Calculated properties

strontium arsenide (SrAs) (#71), (011) surface plane
functional: r2SCAN
ionization energy: 2.4 eV